Computed values

We ran DFT-r2SCAN on Ca2Cu6P5 (I4/mmm, no. 139) (at the r2SCAN equilibrium geometry) and found that its G/A (ballistic) across (001) is 0.166 ×10¹⁵ S/m², its G/A (ballistic) across (100) is 0.268 ×10¹⁵ S/m², its G/A (ballistic) across (110) is 0.266 ×10¹⁵ S/m², its G/A (ballistic) across (101) is 0.267 ×10¹⁵ S/m² and its G/A (ballistic) across (111) is 0.266 ×10¹⁵ S/m². We ran DFT-PBEsol on SrPb (Cmcm, no. 63) (at the r2SCAN equilibrium geometry, lattice constants ordered c < a < b) and found that its G/A (ballistic) across (111) is 0.257 ×10¹⁵ S/m². When bct In is calculated with r²SCAN (VASP) (remark: not checked against measurements), the G/A (ballistic) across (001) is 1.07 ×10¹⁵ S/m², the G/A (ballistic) across (100) is 0.956 ×10¹⁵ S/m², the G/A (ballistic) across (110) is 1.02 ×10¹⁵ S/m², the G/A (ballistic) across (101) is 1.01 ×10¹⁵ S/m², the G/A (ballistic) across (111) is 1.01 ×10¹⁵ S/m² and the ballistic conductance per area, mean over all planes is 1.01 ×10¹⁵ S/m². We ran LAK on RbAu3Ga2 (Pnma, no. 62) (r2SCAN-relaxed structure, b < c < a) and found that its G/A (ballistic) across (111) is 0.266 ×10¹⁵ S/m². When chalcopyrite TlCuSe2 (at the r2SCAN equilibrium geometry) is calculated with DFT-HSE06 (remark: its Fermi surface is small, so slight doping could change this greatly; it has a gap, or nearly one, in some functional, so may be no metal), the G/A (ballistic) across (001) is 0.0009350 ×10¹⁵ S/m², the G/A (ballistic) across (100) is 0.00129 ×10¹⁵ S/m², the G/A (ballistic) across (110) is 0.00132 ×10¹⁵ S/m², the G/A (ballistic) across (101) is 0.00125 ×10¹⁵ S/m² and the G/A (ballistic) across (111) is 0.00130 ×10¹⁵ S/m². When MnP-type PdSi (Pnma) (r2SCAN structure, axes b < a < c) is calculated with DFT-HSE06, the G/A (ballistic) across (001) is 0.456 ×10¹⁵ S/m², the G/A (ballistic) across (100) is 0.614 ×10¹⁵ S/m², the G/A (ballistic) across (010) is 0.505 ×10¹⁵ S/m², the G/A (ballistic) across (110) is 0.550 ×10¹⁵ S/m², the G/A (ballistic) across (101) is 0.583 ×10¹⁵ S/m² and the G/A (ballistic) across (011) is 0.509 ×10¹⁵ S/m². We ran DFT-r2SCAN on SrPtSn (Pnma, no. 62) (r2SCAN-relaxed structure, b < a < c) and found that its G/A (ballistic) across (001) is 0.316 ×10¹⁵ S/m², its G/A (ballistic) across (100) is 0.256 ×10¹⁵ S/m², its G/A (ballistic) across (010) is 0.349 ×10¹⁵ S/m², its G/A (ballistic) across (110) is 0.328 ×10¹⁵ S/m², its G/A (ballistic) across (101) is 0.302 ×10¹⁵ S/m² and its G/A (ballistic) across (011) is 0.355 ×10¹⁵ S/m². We ran LAK on Pt5AlP (P4/mmm) (r2SCAN structure) and found that its G/A (ballistic) across (001) is 0.211 ×10¹⁵ S/m², its G/A (ballistic) across (100) is 0.178 ×10¹⁵ S/m², its G/A (ballistic) across (110) is 0.179 ×10¹⁵ S/m², its G/A (ballistic) across (101) is 0.191 ×10¹⁵ S/m² and its G/A (ballistic) across (111) is 0.184 ×10¹⁵ S/m².